1. zinc-blende BP [F-43m], interstitial Ni, charge +1, 1 unpaired electron, no free-carrier scattering, 1e20 defects/cm³, 300 K, relaxation-time approximation: r2SCAN + T-matrix and Boltzmann transport (remark: this method missed its lab check on dopants that give free carriers; leaves out scattering by the defect's spin or reorientation; sensitive to a small gap between the defect's levels) phonon frequency f_50 at 50% of the accumulated κph 6.4 THz, MFP below which phonons contribute 50% of the lattice thermal conductivity 98 nm
2. 3C-SiC, migration of the cobalt interstitial, path: the lowest for long-range travel, charge +1: DFT (r2SCAN) (remark: not checked against measurements) lowest principal component of the activation elastic dipole tensor, transition state minus the orientation average of the ground state (positive if the crystal expands) -5.1 eV, intermediate principal component of the activation elastic dipole, saddle point minus orientation-averaged ground state (positive if it expands the crystal) 4.8 eV, largest eigenvalue of ΔPij = Pij(saddle) − ⟨Pij(ground state)⟩ averaged over orientations (positive for lattice expansion) 16.3 eV
3. protolytic elimination of HCl from WCl6 + H2O2 to form W(OOH)Cl5 in the gas phase: ωB97X-D3(BJ) ΔrS(298 K, 1 bar) -3.3 J/(mol K), ΔZPE of reaction -8.3 kJ/mol
4. layered hexagonal (held flat) GaN with Be on 12.5% of the cation sites and Ge on 12.5% of the cation sites, stress-free, one quasi-random Ga36Be6Ge6N48 cell: DFT (LDA) (remark: not checked against measurements) a-axis lattice parameter 3.209 Å, c-axis lattice parameter 4.718 Å
5. amorphous mixed oxide of indium, gallium and zinc in the atomic proportions 1:3:2, O atom (bonded to 2 In and 2 Ga; 2.14 Å from the defect) at an O vacancy (charge +2; the missing O was bonded to 1 In, 1 Ga and 2 Zn; nearest metals Ga at 1.9 Å, Zn at 2.3 Å, Zn at 2.3 Å, In at 2.8 Å and Zn at 3.4 Å): DFT (r2SCAN) (remark: not checked against measurements; a learned potential made the glass; without the cell's charged background, about 0.2 eV higher per unit of positive charge; with the core hole its sign may differ) initial-state chemical shift of the O 1s binding energy from its mean in the defect-free film 0.48 eV, initial-state contribution to the O 1s binding energy shift, referenced to the same atom with no defect present 0.07 eV
6. ZrO2 (polar orthorhombic, Pca2_1) with Sr on 3.12% of cation sites and O-site vacancies of which 1.56% of O sites are compensating and 1.56% uncompensated, stress-free, one quasi-random Zr31SrO62 cell: hybrid DFT (HSE06) (remark: not checked against measurements) a-axis lattice parameter 5.273 Å, unit-cell edge b 5.061 Å, c-axis lattice parameter 5.101 Å
7. gas-phase formation of VH(O)Cl2 and SiHCl3 from VOCl3 and SiH2Cl2 via ligand exchange: ωB97X-D3(BJ) ΔrS(298 K, 1 bar) 10.3 J/(mol K), ΔZPE of reaction -3.1 kJ/mol
8. ZB AlN:Mg (Mg on 18.8% of cation sites, compensating V_N on 6.25% of N sites), stress-free, one quasi-random Al39Mg9N45 cell: HSE06 on r2SCAN+rVV10 geometries (remark: not checked against measurements) relative energy (wurtzite phase = 0) 110.1 meV per formula unit
9. MgZnSe2 [P-4m2], interstitial W, an ordered alloy: DD-RSH-CAM minimum W–Se interatomic distance in charge state +3 2.68 Å, minimum W–Zn interatomic distance in charge state +2 2.63 Å, minimum W–Zn interatomic distance in charge state +1 2.62 Å, minimum W–Zn interatomic distance in charge state 0 2.59 Å, minimum W–Se interatomic distance in charge state -1 2.39 Å
10. gallium zinc oxide (amorphous, 5 Ga per 1 Zn), Zn atom (neighbours O at 1.93, 1.99, 2.00, 2.18 and 2.33 Å; nearest metal Ga at 2.97 Å; 5.13 Å from the defect) at an O vacancy (charge +1; the missing O was bonded to 3 Ga; nearest metals Ga at 1.9 Å, Ga at 2.1 Å, Ga at 2.9 Å, Ga at 3.0 Å and Zn at 3.5 Å): DFT (r2SCAN) (remark: not checked against measurements; a learned potential made the glass; the isotropic part lacks core polarization; this form is never the stable one in HSE06) a_iso(⁶⁷Zn) 13.4 MHz, smallest-magnitude principal value of the ⁶⁷Zn hyperfine tensor 12.6 MHz, ⁶⁷Zn hyperfine coupling Ayy (intermediate-magnitude principal value) 12.8 MHz, zinc-67 principal hyperfine parameter A of largest magnitude 14.7 MHz
11. hydroxylated α-Al2O3(0001) (5.1 terminal OH/nm², 5.1 bridging OH/nm²), C atom (bonded to 3 H and C) of intact adsorbed EtOH, coverage 0.73 per nm²: r2SCAN on r2SCAN+rVV10 geometries (remark: a bond of the surface opens) initial-state Bader charge of C (no core hole) -0.05 e, q_Bader(C) with the core hole (hole charge included) -1.13 e, number of electrons gained by the adsorbate on core-hole formation from Bader analysis, which overestimates the charge transfer 0.09
12. amorphous mixed oxide of indium, gallium and zinc in the atomic proportions 3:1:2, Zn atom (bonded to 4 O; 3.05 Å from the defect) at an O vacancy with one H 4.0 Å away (charge -1; as H on metal; the missing O was bonded to 2 In and 2 Zn; the metals nearest to the vacant site are In at 1.3 Å, In at 1.7 Å, In at 2.8 Å, Zn at 3.8 Å and Ga at 3.8 Å): DFT (r2SCAN) (remark: such values missed their lab check; a learned potential made the glass; metals trap two of the electrons, and in HSE06 such forms are almost never as stable as charge +1) C_Q(⁶⁷Zn) 15.9 MHz, asymmetry parameter of the nuclear quadrupole interaction 0.45
13. INT-2 in the H2O2-driven aqueous oxidation of the Ga-P bond of Ga(OH)2(H2O)-PH2 representing GaP, no further explicit waters, etchant at 1 mol/L, multistep oxidation; at this point: with the bond whole and a new group other than water on the metal: ωB97M-V/SMD//B3LYP-D4 Wiberg bond order between the central Ga and the leaving P 0.63, intrinsic atomic orbital (IAO) charge on the Ga center 1.21 e, IAO charge on the leaving P 0.30 e
14. tetragonal NbAl3 [I4/mmm, #139], manganese on the niobium site, rich limits set by the pure elements or spontaneous vacancies, ignoring other compounds: DFT (r2SCAN) (remark: not checked against measurements) heat of solution of bulk manganese at the Nb-rich limit 1.34 eV, heat of solution of bulk manganese at the Al-rich limit -0.59 eV
15. V_N near the Si3N4/GaN interface on the polar faces of GaN, 1.8 Å into the amorphous Si3N4 from interface 2, the N face, (000-1), of GaN against Si3N4, at a site bonded to 3 Si: DFT (r2SCAN) (remark: one site in one model; the same calculation in HSE06 missed its lab check) effective U for charge state +2 0.63 eV, effective U for charge state +1 1.38 eV, effective U for charge state 0 -1.16 eV
16. Si(100)-(2×1), with one NH2 and one H on each dimer, and every NH2 on the same side of the row, reacted CO2 (inserted into a surface Si-Si bond), coverage 0.85 per nm²: r2SCAN on r2SCAN+rVV10 geometries (remark: other products may be lower) E_vac(with adsorbate) − E_vac(without adsorbate) 0.44 eV
17. amorphous SiO2 with 4.1 OH per nm², reaction (O)2SiH(NMe2)* + H2O → (O)2SiH(OH)* + HNMe2 (co-reactant's ligand exchange; following O-H* + SiH(NMe2)3 → O-SiH(NMe2)2* + HNMe2 and then O-H* + O-SiH(NMe2)2* → (O)2SiH(NMe2)* + HNMe2; the grafted Si is bonded to two O of the surface), 1.45 nm² cell: RPBE//r2SCAN+rVV10 (remark: r2SCAN+rVV10 missed its lab check on barriers; one patch of a glass that a learned potential made) activation energy Ea measured from the adsorbed state 0.79 eV, E(TS) − E(separated reactants) 0.70 eV, reverse barrier height measured from the adsorbed product state 1.36 eV, overall barrier for reaction and desorption, taken as the largest uphill energy difference from any earlier to any later state 0.79 eV
18. Ni-for-Ti substitution at the (131) twin interface in TiSi2 with the C54 structure, one solute atom per 0.73 nm², with a the shortest axis and c the longest: DFT (r2SCAN) (remark: not checked against measurements) solute-induced change in the work of separation per solute atom in the Rice-Wang model, lowest-energy site on either fracture surface (negative = embrittling) -1.34 eV, change in work of separation per unit area (solute at its most stable site on either fracture surface) -0.29 J m-2, free surface segregation energy E_seg (bulk TiSi2 substitutional reference, solute in its lowest-energy site on either fracture surface, exothermic negative) -2.13 eV
19. TS3 of the acid hydrolysis of the Si-N bond in SiF3-NHSiH3 (a silicon nitride cluster model) with H3O⁺ in water, 6 further explicit waters, etchant at 1 mol/L, associative path; at this point: H transfer: ωB97M-V/SMD//B3LYP-D4 Wiberg bond order between the central Si and the leaving N 0.62, intrinsic atomic orbital (IAO) charge on the Si center 1.98 e, IAO charge on the leaving N -1.09 e
20. Co adatom at a close-packed Ir(100) step: transition-state theory on RPBE with r2SCAN+rVV10's prefactor (remark: the same calculation in r2SCAN+rVV10 missed its lab check on barriers) single-path rate of adatom descent at the step via the hopping mechanism at 25 °C 1.8e-05 s⁻¹, single-path rate of adatom descent at the step via the hopping mechanism at 100 °C 0.057 s⁻¹, single-path rate of adatom descent at the step via the hopping mechanism at 250 °C 540 s⁻¹, single-path rate of adatom descent at the step via the hopping mechanism at 400 °C 88000 s⁻¹
21. monoclinic HfO2, defect pair of zirconium on the hafnium site and a native oxygen interstitial, charge +1, spin 1/2, about C1 symmetry, nucleus: Hf with 8 O at 2.04 to 2.78 Å, 2.78 Å from the atom with the most spin: hybrid DFT (HSE06) (remark: this charge is never the stable one; the isotropic part lacks core polarization) ¹⁷⁷Hf A-tensor eigenvalue of smallest magnitude 2.38 MHz, principal component of A(¹⁷⁷Hf) with the second-largest magnitude 3.29 MHz, largest-magnitude principal value of the ¹⁷⁷Hf hyperfine tensor 8.15 MHz
22. O/Ru(10-10) at a coverage of 1.1 atoms/nm², recoil ejection of O from the surface, kick along the outward normal to the O atom, which has 3 O-Ru bonds to the surface and is outermost, 0.92 nm² cell at 0 K: r2SCAN molecular dynamics (remark: not checked against measurements; r2SCAN probably overstates the slab's magnetism) estimated kinetic energy remaining in the outward motion of O once free of the surface, given a recoil of 6.261 eV 0.09 eV, estimated kinetic energy remaining in the outward motion of O once free of the surface, given a recoil of 8.262 eV 2.33 eV
23. Mg segregant at the coincidence interface between Rh(111) and β-Si3N4(0001), one solute atom per 1.56 nm², matched at 25:3 surface cells, rotated by 30°, Si3N4 strained by 2% and 2%: DFT (r2SCAN) (remark: this method missed its lab check; an idealized interface, with no sites tried inside the Si3N4; the host has moments that may be an artifact; the fracture surfaces are metastable; includes a transfer of charge that parted faces wouldn't have) ΔW_sep per solute atom (Rice-Wang), solute on the Si3N4 fracture surface, negative for embrittlement -0.04 eV, areal change in work of separation caused by the solute (negative if embrittling), solute on the Si3N4 fracture surface 0.00 J m-2
24. wurtzite ZnO [P63mc], Sc migration by the vacancy mechanism, path: the lowest for long-range travel within one plane, on Zn's site, paired with a vacancy of Zn, charge -1: DFT-PBEsol (remark: not checked against measurements) migration energy ΔEm 1.15 eV
25. rutile TiO2 [P42/mnm, #136], platinum on the titanium site, charge +1, spin 1/2, about C1 symmetry, nucleus: Pt with 6 O at 1.90 to 1.99 Å, part of the defect, 1.9 Å from the atom with the most spin: PBEsol on HSE06 geometries (remark: transition-metal guests' couplings missed their lab check; the orbital term is left out, and may be large) axial component (A∥ − A_iso)/2 of the ¹⁹⁵Pt hyperfine tensor -143 MHz
26. iPrOH adsorbed on GaN(0001), with OH on three in four of the top Ga atoms and H2O on the rest, coverage 0.95 per nm², intact: ωB97M-V//r2SCAN+rVV10 (remark: not checked against measurements; the slab has an unscreened polarization field; the surface is metastable, as it has a lower form) adsorption energy, negative when adsorption is favourable -0.82 eV
27. 2H-WS2 (P63/mmc) substitutionally doped with molybdenum to 7.7×10²⁰ cm⁻³ (4.17% of the tungsten sites), bulk layered crystal, periodic array of neutral dopants, at the undoped r2SCAN+rVV10 lattice, no spin-orbit coupling: r2SCAN on r2SCAN+rVV10 geometries (remark: not checked against measurements) doped-to-undoped conduction band velocity ratio at the filling level for one electron per dopant, corrected for supercell band folding 0.98, spectral weight of the unfolded conduction band at the level corresponding to one electron per dopant 98 %, Mo character of the conduction band at the Fermi level corresponding to one electron per dopant 4.0 %, site-projected conduction-band weight (replaced atom, before doping, at the level reached with one electron per dopant) 3.1 %
28. an O vacancy with added 2 H near the interface of amorphous Al2O3 on β-Ga2O3(-201), 3.3 Å into the β-Ga2O3 from interface 1: hybrid DFT (HSE06) (remark: one site in one model; the passivant doesn't stay bonded at the defect) net spin magnetic moment in charge state +4 0.00 μ_B
29. amorphous InGaZnO4 with 6.9 OH per nm², band of the O-H stretch of OH bonded to Ga (one mode per cell) at the reacting site after the step O-H* + O-ZnEt* → (O)2Zn* + C2H6 (earlier: ZnEt2 binds at O-H and loses Et as C2H6), 1.2 nm² cell: DFT-PBEsol (remark: not checked against measurements; one small patch, and a learned potential made the glass; the product may have lower forms; rough, from few k-points) IR intensity per cell summed over both in-plane directions 52 km/mol
30. h-BN [P63/mmc], Be on B's site next to C on B's site, at the measured lattice, charge -1, spin 1/2, about Cs symmetry, nucleus: B with 3 N at 1.40 to 1.48 Å, 2.54 Å from the atom with the most spin: DD-PBE0 on HSE06 geometries isotropic ¹¹B hyperfine coupling constant 3.16 MHz, b(¹¹B) (A∥ = a + 2b) 2.21 MHz, ¹¹B nuclear quadrupole coupling eQV_zz/h 3.39 MHz, net unpaired spin inside the atomic Voronoi polyhedron 0.039 electrons
31. gallium zinc oxide (amorphous, 2 Ga per 1 Zn), O atom (bonded to 2 Ga and 1 Zn; 3.30 Å from the defect) at an O vacancy (charge 0; the missing O was bonded to 2 Ga and 2 Zn; nearest metals Zn at 2.1 Å, Ga at 2.2 Å, Ga at 2.2 Å, Zn at 2.3 Å and Ga at 3.5 Å): DFT (r2SCAN) (remark: not checked against measurements; a learned potential made the glass; with the core hole its sign may differ) initial-state chemical shift of the O 1s binding energy from its mean in the defect-free film 0.16 eV, initial-state contribution to the O 1s binding energy shift, referenced to the same atom with no defect present 0.19 eV
32. zircon (ZrSiO4), interstitial tantalum atom, in the lowest form on its migration path: hybrid DFT (HSE06) (remark: not checked against measurements) relaxation volume ΔV_rel of the +2 charge state, Fermi energy at the valence band edge 15.8 Å3, V_rel (q = +2, EF = CBM) 24.6 Å3